Calculated properties

SiH3O⁻ formation via the gas-phase ion-pair process Zn(OSiH3) + e → SiH3O⁻ + Zn⁺ + e / PBE0-D3(BJ)//ωB97X-D3(BJ) (remark: not checked against measurements) / 0 K thermochemical threshold energy: 8.24 eV